Simulation summary

Q: What does TASK give for Fe<sub>5</sub>Co (P-62m, hexagonal)?
A: The DOS within ~0.4 eV of E<sub>F</sub> is 1.294 states/eV per atom.

Q: What does DFT-PBEsol give for Rb<sub>2</sub>AuBr (P4/mmm, tetragonal)?
A: The reciprocal of the direction-averaged inverse hole effective mass is 0.382 m0, the polycrystalline shear modulus in the Voigt-Reuss-Hill approximation is 10.00 GPa, the polycrystalline Young's modulus (Hill) is 24.96 GPa, the elastic modulus C<sub>11</sub> is 30.29 GPa and the elastic modulus C<sub>12</sub> is 9.20 GPa.

Task: estimate the DFT-PBEsol result for MgRuIn (Pmmm, orthorhombic) (remark: without LO-TO splitting).
Answer: highest optical phonon frequency at Γ 313 cm⁻¹

Q: What does r²SCAN+D3(BJ) give for AgCu5 (P4/mmm)?
A: The DOS within ~0.2 eV of E<sub>F</sub> is 0.284 states/eV per atom.

Q: What does PET-OMat-S (machine-learned potential) give for NbV5Sn2 (P-4m2)?
A: The frequency of the lowest Γ-point optical mode (negative values denote imaginary frequencies) is 82.00 cm⁻¹.

Task: estimate the PBE0 result for ZnZrO<sub>3</sub> (R-3, rhombohedral).
Answer: calculated energy band gap 6.43 eV

Q: What does PBEsol+DMFT give for Ti<sub>3</sub>Au (Cmcm, orthorhombic)?
A: The maximum long-time d-shell magnetic moment in the paramagnetic phase is 0.194 μB, the largest equal-time local magnetic moment of any d shell is 1.692 μB and the quasiparticle mass renormalisation is 1.213.

Q: What does PET-OMAD-S+D3(BJ) (machine-learned potential) give for ZrAs<sub>2</sub>O<sub>6</sub>F<sub>2</sub> (P-3m1, trigonal) (external pressure of 8 GPa)?
A: The frequency of the lowest Γ-point optical mode (negative values denote imaginary frequencies) is -30.89 cm⁻¹.

Task: estimate the DFT-PBEsol result for V3SnN (Pm-3m).
Answer: Poisson's ratio (Voigt–Reuss–Hill average) 0.314, longitudinal sound speed in the polycrystalline material 6.740 km s⁻¹, v<sub>t</sub> (polycrystal) 3.509 km s⁻¹ and Θ<sub>D</sub> (elastic) 501.8 K

Q: What does optB88-vdW give for NbMoSe<sub>2</sub>Te<sub>2</sub> (P3m1, trigonal)?
A: The magnetic moment per atom is 0.01 μ_B/atom.

Task: estimate the DFT-r2SCAN result for ZrSn2SiO8 (Cmm2).
Answer: density 6.013 g cm⁻³, avg. NN distance r<sub>NN</sub> 1.908 Å, lattice parameter along the a axis 6.563 Å, unit-cell edge length b 6.593 Å, cell parameter along the c axis 6.187 Å and avg. NN distance at the Zr site (6 neighbors) 2.083 Å

Q: What does DFT-r2SCAN give for YAgSn<sub>2</sub>S<sub>4</sub> (P2/m, monoclinic) (+1% strain applied along the [001] axis)?
A: The E(ε) − E(0) is 0.541 meV/atom and the uniaxial stress (+ tensile, − compressive) is 0.759 GPa.

Q: What does DFT-PBEsol give for Y<sub>4</sub>P<sub>3</sub>Sb (Cmmm, orthorhombic)?
A: The DOS within ~0.2 eV of E<sub>F</sub> is 0.128 states/eV per atom, the polycrystalline shear modulus in the Voigt-Reuss-Hill approximation is 52.53 GPa, the polycrystalline Young's modulus (Hill) is 130.3 GPa, the Poisson's ratio (Voigt–Reuss–Hill average) is 0.240, the longitudinal sound speed in the polycrystalline material is 5.531 km s⁻¹ and the v<sub>t</sub> (polycrystal) is 3.234 km s⁻¹.

Q: What does PBEsol+D4+SOC give for Na2ThSb2 (P-3m1)?
A: The polycrystalline shear modulus in the Voigt-Reuss-Hill approximation is 20.50 GPa, the polycrystalline Young's modulus (Hill) is 52.47 GPa, the elastic modulus C<sub>11</sub> is 72.05 GPa, the elastic modulus C<sub>12</sub> is 26.33 GPa and the elastic modulus C<sub>13</sub> is 27.58 GPa.

Q: What does SevenNet-0 (machine-learned potential) give for OsO2 (P42/mnm) (+5.4% shear strain between [110] and [001])?
A: The E(ε) − E(0) is 5.551 meV/atom and the shear stress is 3.027 GPa.

Q: What does DFT-r2SCAN give for Rb<sub>2</sub>MgHgF<sub>6</sub> (Fm-3m, cubic)?
A: The V/N is 15.7 Å³/atom.

Q: What does DFT-HSE06 give for YZnSn2 (P4/nmm)?
A: The frequency of the lowest Γ-point optical mode (negative values denote imaginary frequencies) is 59.82 cm⁻¹.

Task: estimate the vdW-DF-C09 result for L12 Pt<sub>3</sub>Ni (+4.5% shear deformation between [110] and [001]).
Answer: DOS within ~0.2 eV of E<sub>F</sub> 1.582 states/eV per atom, mean magnitude of the group velocity on the Fermi surface 2.935 10⁵ m/s, spin polarisation near the Fermi level -43.26 %, largest atomic spin magnetic moment 0.712 μB and shear stress 5.862 GPa

Q: What does DFT-PBEsol give for Lu<sub>2</sub>B (R-3m, rhombohedral) (with the lattice vectors of Gd<sub>2</sub>B)?
A: The frequency of the lowest Γ-point optical mode (negative values denote imaginary frequencies) is 89.41 cm⁻¹.

Task: estimate the MACE-MPA-0 (machine-learned potential) result for NbIrRhPt (Pmmm, orthorhombic).
Answer: polycrystalline shear modulus in the Voigt-Reuss-Hill approximation 156.0 GPa, polycrystalline Young's modulus (Hill) 400.5 GPa, Poisson's ratio (Voigt–Reuss–Hill average) 0.284, longitudinal sound speed in the polycrystalline material 5.713 km s⁻¹, v<sub>t</sub> (polycrystal) 3.139 km s⁻¹ and Θ<sub>D</sub> (elastic) 419.7 K

Q: What does r²SCAN+rVV10 give for Ni<sub>5</sub>PTe<sub>2</sub> (I4/mmm, tetragonal) (with the lattice vectors of Ni<sub>5</sub>AsTe<sub>2</sub>)?
A: The avg. NN distance r<sub>NN</sub> is 2.395 Å and the avg. NN distance at the P site (12 neighbors) is 2.448 Å.

Q: What does DFT-PBEsol give for KNaTiF<sub>6</sub> (P312, trigonal)?
A: The static k value is 5.8.

Task: estimate the DFT-PBEsol result for NaAg3TiS4 (P-43m).
Answer: formation energy -0.73 eV per atom

Q: What does DFT-HSE06 give for ScSbGa<sub>2</sub>O<sub>6</sub> (Pcc2, orthorhombic)?
A: The V/N is 12.7 Å³/atom.